First-principles data

## fluorinated wurtzite ZnO (10-10) surface with an F coverage of 11.9 nm⁻², reaction Zn(HCOO)2* → Zn vacancy + Zn(HCOO)2(g) at a top Zn atom (originally bonded to 4 F and 1 O), 1.34 nm² slab cell
RPBE//r²SCAN+rVV10 results
remark: not checked against measurements; the surface is metastable, as it has a lower form
energy cost of releasing the etch product from the surface into the gas phase: 0.89 eV

## diamond (carbon), point defect C_i, charge -1, spin 1/2, about C2v symmetry, nucleus: C with 4 C at 1.40 to 1.58 Å, 2.2 Å from the atom with the most spin, mean of 2 alike
r²SCAN on HSE06 geometries results
remark: in a test radical the isotropic part was over 25% off the all-electron value
¹³C Fermi contact term a: 71.5 MHz
anisotropic ¹³C HFC A_aniso (A∥ = A_iso + 2A_aniso): 5.66 MHz